According to B2GP-PLYP-D3(BJ)//ωB97X-D3(BJ), the gas-phase dissociative electron attachment e⁻ + SnMeI → SnMe + I⁻ (remark: not checked against measurements) has a thermochemical threshold Eth(0 K) of -0.04 eV. At the PBE0-D3(BJ)//ωB97X-D3(BJ) level, the gas-phase ion-pair formation e⁻ + SiF3(OMe) → SiF3⁻ + OCH3⁺ (rearranged) + e⁻ (remark: not checked against measurements) shows a thermochemical threshold Eth(0 K) of 10.16 eV. At the ωB97M-V//ωB97X-D3(BJ) level, the gas-phase dissociative ionization e⁻ + AlMe(OMe)2 → AlMe(OMe) + OCH3⁺ (rearranged) + 2 e⁻ (remark: not checked against measurements) shows a thermochemical threshold Eth(0 K) of 12.13 eV. At the B2GP-PLYP-D3(BJ)//ωB97X-D3(BJ) level, the gas-phase ion-pair formation e⁻ + SnMe2(CF3) → SnMe2⁺ + CF3⁻ + e⁻ (remark: not checked against measurements) shows a thermochemical threshold Eth(0 K) of 7.64 eV.